DFT results

Compound  Symmetry  Functional  Volume [Å³/atom]
Mg6Si2NF  Fm-3m  PBEsol+U  15.5